DFT results

Q: What does DFT (r2SCAN) give for montebrasite (LiAl(PO<sub>4</sub>)(OH))?
A: The cohesion energy is 5.34 eV per atom.

In experiments on CdO (Fm-3m), the cohesive energy is 3.1916 eV per atom (cubic, 0 K).
Q: What does r2SCAN+rVV10 give for cadmium(II) oxide (Fm-3m, cubic)?
A: The cohesion energy is 3.40 eV per atom.